At the r²SCAN level, finnemanite (Pb$_{5}$As$_{3}$O$_{9}$Cl) shows an average partial charge on lead by Bader partitioning of 1.39 e, an average partial charge on arsenic by Bader partitioning of 1.68 e, an average partial charge on oxygen by Bader partitioning of -1.25 e and an average partial charge on chlorine by Bader partitioning of -0.74 e.
According to r²SCAN, Ga$_{2}$AgSc$_{6}$ in P4$_{2}$/mnm has an average partial charge on scandium by Bader partitioning of 1.05 e, an average partial charge on silver by Bader partitioning of -1.71 e and an average partial charge on gallium by Bader partitioning of -2.18 e.
According to r²SCAN, ZnNi$_{2}$Zr$_{2}$ in P4/mbm has an average partial charge on zirconium by Bader partitioning of 1.49 e, an average partial charge on nickel by Bader partitioning of -1.26 e and an average partial charge on zinc by Bader partitioning of -0.46 e.
According to r²SCAN, Ga$_{4}$Ir$_{4}$LaCa in P4/mmm has an average partial charge on calcium by Bader partitioning of 1.46 e, an average partial charge on lanthanum by Bader partitioning of 1.66 e, an average partial charge on iridium by Bader partitioning of -1.03 e and an average partial charge on gallium by Bader partitioning of 0.24 e.
At the r2SCAN+rVV10 level, RhCa$_{2}$ in I4/mmm shows an average partial charge on calcium by Bader partitioning of 1.12 e and an average partial charge on rhodium by Bader partitioning of -2.24 e.
According to r2SCAN+rVV10, C$_{5}$H$_{5}$N$_{5}$O$_{5}$ in C2/c has an average partial charge on carbon by Bader partitioning of 0.62 e, an average partial charge on hydrogen by Bader partitioning of 0.46 e, an average partial charge on oxygen by Bader partitioning of -0.54 e and an average partial charge on nitrogen by Bader partitioning of -0.53 e.
According to r²SCAN, Sr3Cu3Zn in Cmcm has an average partial charge on strontium by Bader partitioning of 1.21 e, an average partial charge on copper by Bader partitioning of -1.00 e and an average partial charge on zinc by Bader partitioning of -0.63 e.
At the r²SCAN level, GaRhCe in Pnma shows an average partial charge on cerium by Bader partitioning of 1.31 e, an average partial charge on rhodium by Bader partitioning of -1.17 e and an average partial charge on gallium by Bader partitioning of -0.14 e.
According to r2SCAN+rVV10, Rb3LaAc2Se6 in C2/m has an average partial charge on rubidium by Bader partitioning of 0.79 e, an average partial charge on lanthanum by Bader partitioning of 1.87 e, an average partial charge on actinium by Bader partitioning of 2.00 e and an average partial charge on selenium by Bader partitioning of -1.38 e.
At the r2SCAN+rVV10 level, C$_{15}$H$_{12}$BF$_{4}$N$_{3}$O in P$\bar{1}$ shows an average partial charge on carbon by Bader partitioning of 0.19 e, an average partial charge on hydrogen by Bader partitioning of 0.18 e, an average partial charge on boron by Bader partitioning of 2.52 e, an average partial charge on oxygen by Bader partitioning of -1.23 e, an average partial charge on nitrogen by Bader partitioning of -0.94 e and an average partial charge on fluorine by Bader partitioning of -0.86 e.
At the r²SCAN level, La5Tc2O12 in C2/m shows an average partial charge on lanthanum by Bader partitioning of 2.15 e, an average partial charge on technetium by Bader partitioning of 2.12 e and an average partial charge on oxygen by Bader partitioning of -1.25 e.
According to r²SCAN, Lu4NiGa12 in Im-3m has an average partial charge on lutetium by Bader partitioning of 1.49 e, an average partial charge on nickel by Bader partitioning of -0.50 e and an average partial charge on gallium by Bader partitioning of -0.45 e.
At the r²SCAN level, Sn$_{6}$Ni$_{4}$Sr in I$\bar{4}$2m shows an average partial charge on strontium by Bader partitioning of 1.31 e, an average partial charge on nickel by Bader partitioning of -0.38 e and an average partial charge on tin by Bader partitioning of 0.03 e.
According to r²SCAN, Ga$_{4}$Cu$_{2}$Sc$_{3}$ in C2/m has an average partial charge on scandium by Bader partitioning of 1.53 e, an average partial charge on copper by Bader partitioning of -0.80 e and an average partial charge on gallium by Bader partitioning of -0.75 e.
At the r²SCAN level, NpAgLi$_{2}$S$_{4}$ in P2/m shows an average partial charge on lithium by Bader partitioning of 0.90 e, an average partial charge on silver by Bader partitioning of 0.53 e, an average partial charge on neptunium by Bader partitioning of 2.02 e and an average partial charge on sulfur by Bader partitioning of -1.09 e.
At the r²SCAN level, In$_{3}$Pt$_{4}$La$_{2}$Si in P$\bar{4}$m2 shows an average partial charge on lanthanum by Bader partitioning of 1.67 e, an average partial charge on platinum by Bader partitioning of -1.30 e, an average partial charge on indium by Bader partitioning of 0.51 e and an average partial charge on silicon by Bader partitioning of 0.33 e.